Simulation summary

DFT-HSE06 predicts that Ca on Hf's site next to In on Hf's site in monoclinic HfO2 (P21/c) (remark: the host may rearrange around Ca_Hf–In_Hf(-1); the host may rearrange around Ca_Hf(0)) has a binding energy (positive if they attract) (Ca_Hf(0) + In_Hf(-1) → Ca_Hf–In_Hf(-1)) of 0.57 eV.